{"compound": "rhombohedral AlIn2Sc2N5", "space_group": "R-3m", "method": "GGA-PBEsol", "elastic Debye temperature [K]": 648.6}
{"compound": "KTlS", "space_group": "P3m1", "method": "GGA-PBEsol", "elastic Debye temperature [K]": 142.1}
{"compound": "tetragonal Ga2SiTe", "space_group": "I-42d", "method": "GGA-PBEsol", "elastic Debye temperature [K]": 291.6}
{"compound": "orthorhombic In5PAsSb3", "space_group": "Imm2", "method": "GGA-PBEsol", "elastic Debye temperature [K]": 213.9}
{"compound": "rhombohedral TlGeI3", "space_group": "R-3", "method": "GGA-PBEsol", "elastic Debye temperature [K]": 88.42}
{"compound": "AuRh3", "space_group": "P-6m2", "method": "GGA-PBEsol", "elastic Debye temperature [K]": 311.9}
{"compound": "orthorhombic Fe2YLaGe2Si4", "space_group": "Amm2", "method": "GGA-PBEsol", "elastic Debye temperature [K]": 439.4}
{"compound": "Al3W2Mo", "space_group": "P2/m", "method": "GGA-PBEsol", "elastic Debye temperature [K]": 346.6}